compound	case	functional	nearest-neighbor B-W distance (shortest) [Å]	net Bader charge of the B solute atom [e]	increase in normal expansion over the pure, solute-free grain boundary [Å]
B impurity in a Σ3(110) twist boundary of BCC W	interstitial solute, areal density 4.69 nm⁻²	r2SCAN	2.08	-1.16	0.21